Computed values

Compound & Space group & Theory & Birefringence δ & Real part of the refractive index \\
\hline
LiSrLaCl6 & P3 & r²SCAN, of the electrons alone, at long wavelengths & 0.030 & 1.835 \\
Al2TeSe4 & I4/m & r²SCAN, of the electrons alone, at long wavelengths & 0.638 & 2.828 \\